Calculations on an O atom (neighbours Zn at 1.88 Å (which has 3 O), Zn at 1.95 Å (4 O), Zn at 1.99 Å (4 O), Zn at 2.00 Å (4 O); 3.8 Å from the defect) at an O vacancy holding one H (charge -1; as H on metal; the missing O was bonded to 3 In and 1 Zn; nearest metals In at 1.7 Å, Zn at 2.0 Å, Zn at 2.2 Å, Zn at 2.7 Å and Zn at 3.0 Å) in amorphous In-Zn mixed oxide with a molar In-to-Zn ratio of 1:3 with LAK on r2SCAN geometries (remark: such values missed their lab check; a learned potential made the glass; it may ionize in a larger cell; metals trap two of the electrons, and in HSE06 such forms are almost never as stable as charge +1) yield a ¹⁷O quadrupole coupling constant (C_Q) of 3.29 MHz and an electric field gradient asymmetry parameter of 0.18.

With vdW-DF2, we obtain for SiCl2 adsorbed on bare Ir(111) (coverage 0.98 per nm², intact) (remark: the same calculation in r2SCAN+rVV10 missed its lab check; at best metastable, as a reacted form is lower in r2SCAN+rVV10) an adsorption energy, defined as E(adsorbate/surface) − E(surface) − E(free adsorbate) of -2.46 eV.